Calculated properties

* (11-20)-oriented MgCdTe2 surface (space group P3m1, trigonal), slab thickness = 6.9 Å: DFT-LDA (remark: doubtful: it includes the strain energy of another functional's geometry) specific surface energy 0.43 J/m2
* SnGeS4 (space group P2/m): PBE0@PBE calculated Eg 2.27 eV
* YScInN3, (010) film, about 7 Å thick (on the ordered crystal's own axes), with La for the outermost Y: HSE06 hybrid DFT calculated minimum direct band gap 2.396 eV
* NbAs2 (space group C2/m), (100) surface, 16.3 Å film: revPBE electron work function 4.40 eV